We ran PBEsol ΔSCF on r2SCAN+rVV10 geometries on an O atom (in a molecule with no bond to the surface; bonded to S; accepting 2 H bonds from O) of intact adsorbed MeSO3H on OH-terminated α-cristobalite SiO2(101) bearing 4.9 single Si–OH groups per square nanometer (coverage 0.61 per nm²) (remark: its lab check passed, but had no case like this) and found that its O 1s core-level binding energy (CLBE, from the surface's pre-adsorption vacuum level, aligned to one measured peak) is 538.02 eV and its O 1s core-level shift with respect to the substrate line is 0.08 eV.